cubic RbPbI3 [Pm-3m]; WC; theoretical minimum vertical band gap 1.317 eV